DFT results

Within GFN1-xTB (tight binding), Ge$_{7}$C (No. 215) is found to have a density of states within about 0.4 eV of the Fermi level of 0.134 states/eV per atom, a shear modulus (Hill average) of 36.51 GPa, a Young's modulus (Hill average) of 95.65 GPa, a highest zone-centre vibration of the computed cell of 311.0 cm⁻¹, an energy of mixing from C and Ge in the Fd-3m structure of 428.7 meV/atom and a Poisson's ratio (Hill average) of 0.310.
Within DFT (PBE), a neutral W vacancy (site 1 of 2) in WMoN2 (P3m1) (32-atom cell) is found to have a density of states within about 0.4 eV of the Fermi level of 0.357 states/eV per atom.
HfTaC2 (P4/mmm) was studied in r2SCAN meta-GGA, where its density of states within about 0.4 eV of the Fermi level equals 0.246 states/eV per atom.
K on the La site (K$_{La}$) (site 1 of 2) in La-Y compound LaY (No. 156) (7.14% K doping) was studied in DFT (PBE), where its density of states within about 0.4 eV of the Fermi level equals 1.558 states/eV per atom.
Within TPSS, W on the Zr site (W$_{Zr}$) in Hf$_{2}$ZrC$_{3}$ (hafnium zirconium carbide) (No. 164) (1 in every 4 substituted) is found to have a density of states within about 0.4 eV of the Fermi level of 0.201 states/eV per atom.
SnPtSSe$_{3}$ (No. 156) was studied in rSCAN, where its density of states within about 0.4 eV of the Fermi level equals 0.138 states/eV per atom.
Within DFT (PBE), a neutral vacancy on the C sublattice (V$_{C}$) (next to 3 Si) in Pt$_{2}$Si$_{3}$C$_{3}$Sn$_{2}$ (No. 156) (calculated in a cell of 40 atoms) is found to have a density of states within about 0.4 eV of the Fermi level of 0.308 states/eV per atom.
A neutral S-on-W antisite (next to 3 S and 3 Se) in Nb2W2S5Se3 (P3m1) (36-atom cell) was studied in PBE+D3(BJ) (remark: doubtful), where its density of states within about 0.4 eV of the Fermi level equals 0.470 states/eV per atom.